- Sn5Na (No. 113): r2SCAN magnetic moment per atom 0.00 μB per atom
- SnHg2F4 (No. 87): r2SCAN+rVV10 density ρ 7.78 g/cm^3, ΔE vs. competing phases 164 meV per atom, cohesive energy Ec 2.98 eV atom⁻¹
- HCl (P-6c2): r2SCAN+D4 magnetic moment per atom 0.00 μB per atom
- Cs3Tl5 (P4/mmm): r2SCAN+rVV10 current spin polarization (I_maj − I_min)/(I_maj + I_min) 0.0 %, r.m.s. velocity on the Fermi surface 4.79 10⁵ m/s, lowest Drude plasma frequency in any crystal direction 1.20 eV, resistivity × mean free path (ρλ) 69.0 10⁻¹⁶ Ω m², ρλ along the best axis 40.4 10⁻¹⁶ Ω m², resistivity times electron mean free path along the axis where the product is largest 106.6 10⁻¹⁶ Ω m²
- Ta2Se (No. 129): r2SCAN density ρ 12.50 g/cm^3, ΔE vs. competing phases 0 meV per atom, cohesive energy Ec 6.67 eV atom⁻¹, density of states at the Fermi level 0.68 per eV per atom
- L21 InAu2Lu: PBEsol logarithmic average phonon frequency ω_log 6.3 meV, λL (clean limit) 38 nm, ξ_clean 672 nm, spread of SC gap Δ(k) over the FS 40 %, product λ⟨ω²⟩ of EPC constant and mean square phonon frequency 44 meV²
- CsNaAc2O4 (R3m): r2SCAN (remark: without LO-TO splitting) ω_max(Γ) 468 cm-1
- Ca2BN2I (R-3m): HSE06 calculated minimum direct energy gap 4.02 eV
- antifluorite Li2Te (Fm-3m): r2SCAN+rVV10 magnetic moment per atom 0.00 μB per atom
- SnThSe (No. 139): PBEsol intrinsic resistivity at 300 K 12.3 micro-ohm cm
- GaAgSr2I (No. 160): PBEsol calculated energy band gap 0.00 eV
- TlNaCO3 (No. 12): r2SCAN+rVV10 magnetic moment per atom 0.00 μB per atom
- Li3Ge4Cl11 (No. 2): r2SCAN density ρ 2.59 g/cm^3, ΔE vs. competing phases 54 meV per atom, cohesive energy Ec 3.16 eV atom⁻¹
- InGa2AsP2 (Imm2): HSE06 magnetic moment per atom 0.00 μB per atom
- SnEuCl4 (No. 123): r2SCAN+rVV10 calculated energy band gap 0.00 eV
- Hg3K2Se (No. 189): r2SCAN magnetic moment per atom 0.00 μB per atom
- defect chalcopyrite cadmium indium telluride (No. 82): r2SCAN+rVV10 magnetic moment per atom 0.00 μB per atom
- LaBa2Cl7 (No. 15): r2SCAN+rVV10 formation energy -2.95 eV atom⁻¹
- RuCoBaAs2 (No. 119): r2SCAN mean atomic volume 20.5 A^3/atom
- ordered ZnGa2.5Al0.5 (No. 6): r2SCAN+rVV10 formation energy 0.06 eV atom⁻¹
- LiNi3O4 (Pm-3m): r2SCAN magnetic moment per atom 0.00 μB per atom
- monoclinic LuKRb2F6: r2SCAN+rVV10 mean atomic volume 18.9 A^3/atom
- ZnLu2Se4 (No. 227): HSE06 calculated energy band gap 1.09 eV
- CrSiSe3 (No. 148): r2SCAN+rVV10 electron effective mass for density of states calculations 3.87 m₀, m*e along the lightest axis 0.82 m₀, maximum directional electron effective mass 3.11 m₀, splitting between the lowest and next conduction bands at the conduction band minimum 0.46 eV, m*_DOS,h 2.40 m₀, lowest hole effective mass in any crystal direction 0.51 m₀